Simulation summary

Task: estimate the r²SCAN+rVV10 result for the band of the N-H stretch of weakly hydrogen-bonded NH bonded to Al and Hf (one mode per cell) at the reacting site after the step N-H* + Hf(NEtMe)4 → N-Hf(NEtMe)3* + HNEtMe on AlN(10-10), with one NH2 on each top Al and one H on each top N (0.9 nm² cell) (remark: noisy force constants; the product may have lower forms).
Answer: Cartesian force constant between the bond's two atoms (along the bond) 38.1 eV/Å²

Task: estimate the r²SCAN+rVV10 result for the band of the Mo-Cl stretch of Cl bonded to Mo (one mode per cell) at the reacting site after the step MoO2Cl2 → MoO2Cl* + Cl* on clean bixbyite-type In2O3(111) surface (cell area 1.8 nm²) (remark: other bonds also changed, which the equation doesn't show; noisy force constants; the product may have lower forms).
Answer: Cartesian force constant between the bond's two atoms (along the bond) 17.2 eV/Å²